First-principles data

r²SCAN predicts that PdAu3Re4N8 [P63/mmc] has a bulk elastic modulus of 278 GPa.